DFT (PBEsol) predicts that CdCN2 (cadmium cyanamide) [R-3m] (+3.6% shear deformation between [11-20] and [1-100]) has a static dielectric constant of 11.8.
r2SCAN meta-GGA gives Br2Cs3N6Rb [P4] a static dielectric constant of 6.4.
DFT (PBEsol) gives BaHOI [P63mc] (at 1.5 GPa) a static dielectric constant of 7.4.
r2SCAN meta-GGA gives InS3Y [Pnma] a static dielectric constant of 23.8.
N12 gives H6RbRuY [F-43m] a static dielectric constant of 53.7.
r2SCAN meta-GGA gives Be3Zn2O5 [R3m] a static dielectric constant of 9.3.
DFT (PBEsol) gives Cs2KRbAu2P2 [Pm] (remark: doubtful) a static dielectric constant of 14.1.
DFT (PBEsol) predicts that PdRb2SSe [Imm2] has a static dielectric constant of 9.7.
r2SCAN meta-GGA gives AlGaS2SeTeZn [P1] a static dielectric constant of 9.2.
r2SCAN meta-GGA predicts that BaCaAg2Te2F2 [P4mm] (at 2 GPa) has a static dielectric constant of 14.0.
r2SCAN meta-GGA predicts that orthorhombic barium disilicide [Pnma] ([010] axis strained uniaxially by -1%) (remark: doubtful) has a static dielectric constant of 17.2.
DFT (PBEsol) gives BaO4Pb3 [I4mm] (remark: doubtful: it relaxed to a cell whose proportions differ from the given one's by over 8%) a static dielectric constant of 17.6.
DFT (PBEsol) predicts that Mg3S3SeZn [R3m] (+1.5% biaxial strain in (11-20), no Poisson relaxation) has a static dielectric constant of 7.9.
DFT (PBEsol) gives K3VO4 [I-42m] (+1% biaxial strain in the (001) plane) a static dielectric constant of 6.6.
r2SCAN meta-GGA predicts that Br2F4GeRb2 [I4/mmm] (+1.5% isotropic strain within the (100) plane) has a static dielectric constant of 4.7.
DFT (PBEsol) gives Ca4Se3Te [I4/mmm] a static dielectric constant of 13.0.
r2SCAN meta-GGA predicts that AsRh2SbTi2 [P-4m2] (remark: doubtful) has a static dielectric constant of 25.6.
DFT (PBEsol) gives Na2AuCl [Fm-3m] a static dielectric constant of 19.8.
DFT (PBEsol) gives Mg2YSbO6 [R-3] (on the lattice of Mg2BiSbO6) a static dielectric constant of 13.8.
DFT (PBEsol) gives CaCdF4 [I41/amd] a static dielectric constant of 8.5.
DFT (PBEsol) gives CdS3Te2Zn4 [Imm2] (remark: doubtful) a static dielectric constant of 10.9.
r²SCAN+D4 gives CuPS3 [P42/mnm] (pressure: 6 GPa) a static dielectric constant of 9.4.
r2SCAN meta-GGA predicts that Cd2MgSe4Zn [Pm] (pressure: 1 GPa) has a static dielectric constant of 8.7.
DFT (PBEsol) predicts that CsNbSe4Tl2 [I-42m] (lattice fixed to that of RbTl2NbSe4) has a static dielectric constant of 15.1.
DFT (PBEsol) gives C2CsO2 [C2/m] ([010] axis strained uniaxially by +2.4%) a static dielectric constant of 6.7.
r2SCAN meta-GGA predicts that K2O4RbRe [I-4] has a static dielectric constant of 7.4.
r²SCAN+D3(BJ) gives AuK3SSe [R3c] a static dielectric constant of 6.1.
DFT (PBEsol) predicts that Ba2Br2MgS2 [I4/mmm] (-1% isotropic strain within the (100) plane) has a static dielectric constant of 13.7.
DFT (PBEsol) gives Mg2P4SiSn [I-4] a static dielectric constant of 11.8.
DFT (PBEsol) predicts that GeIn2MgN4 [I-42m] (remark: doubtful) has a static dielectric constant of 11.6.
DFT (PBEsol) predicts that Li2LuS4Y [I-4m2] has a static dielectric constant of 19.9.
r²SCAN+D4 predicts that Ga3InP4 [Pmm2] has a static dielectric constant of 11.7.